At the r2SCAN level, Pd3Ni2 [No. 15] (without spin polarization) shows a computed band gap of 0.0 eV.